First-principles data

* cubic Zr₆PdIn [Pm-3, cubic]: vdW-DF-cx DOS within ~0.2 eV of EF 1.157 states/eV per atom
* InAlSe2 [Cc]: mBEEF (remark: doubtful) average electron effective mass 0.35 m₀